RbNa2Si17 (space group Fd-3m)
functional: r²SCAN
R at λ = 450 nm: 37 %
R at λ = 550 nm: 30 %
R at λ = 633 nm: 23 %
R at λ = 650 nm: 22 %

NiPdAs$_6$ (space group No. 12)
functional: HSE
calculated bandgap: 0.00 eV